Simulation summary

## HfZr in R-3m, rhombohedral
DFT (PBE) results
electronic density of states near the Fermi level (within about 0.2 eV): 1.528 states/eV per atom
⟨v_F⟩: 4.407 10⁵ m/s
Hill shear modulus: 38.71 GPa
Young's modulus (Voigt–Reuss–Hill average): 102.4 GPa
single-crystal elastic constant C11: 160.5 GPa
single-crystal elastic constant C12: 71.65 GPa

## VMnAg5 in Cm, monoclinic, +1.12% shear strain between [010] and [001]
DFT (PBEsol) results
remark: not the ground state
electronic density of states near the Fermi level (within about 0.2 eV): 0.786 states/eV per atom
spin polarization ratio near the Fermi energy: 48.61 %
max. atomic spin moment m_s: 3.921 μB
strain-induced change in total energy: 0.465 meV/atom
σ_shear: 0.829 GPa

## HfTiNb2N4 in Pmm2
DFT (PBEsol) results
electronic density of states near the Fermi level (within about 0.2 eV): 0.428 states/eV per atom

## Pb2Ge2Se3Te3 in Cm, monoclinic
DFT (LDA) results
electronic density of states near the Fermi level (within about 0.2 eV): 0.504 states/eV per atom

## TaNbN2 in Pmm2
DFT (r2SCAN) results
electronic density of states near the Fermi level (within about 0.2 eV): 0.043 states/eV per atom

## Ta2Ni in I4/mcm, tetragonal, on the lattice of Zr2Ni
DFT (PBEsol) results
electronic density of states near the Fermi level (within about 0.2 eV): 1.132 states/eV per atom
orientationally averaged unscreened plasma frequency: 3.381 eV
basal-plane Drude plasma energy ħω_p: 3.258 eV
direction-averaged ρλ: 12.58 10⁻¹⁶ Ω m²
basal-plane resistivity scaling figure of merit (ρ_0λ): 13.53 10⁻¹⁶ Ω m²
c-axis resistivity–mean free path product: 11.03 10⁻¹⁶ Ω m²

## CoPtNi in Imm2, orthorhombic
DFT (LDA) results
electronic density of states near the Fermi level (within about 0.2 eV): 1.004 states/eV per atom
⟨v_F⟩: 3.105 10⁵ m/s
spin polarization ratio near the Fermi energy: -54.97 %
max. atomic spin moment m_s: 1.769 μB

## GeSi4C5 in Cm, monoclinic, +4.5% biaxial strain in the (100) plane, other dimensions held
DFT (PBE) results
electronic density of states near the Fermi level (within about 0.2 eV): 0.089 states/eV per atom